subsurface interstitial H under the Nb(110) surface, 1.6 H atoms/nm², most stable site 2.15 to 4.3 Å deep by RPBE on rescaled rev-vdW-DF2 geometries → absorption energy (H taken from gaseous ½ H2, negative if exothermic) -0.29 eV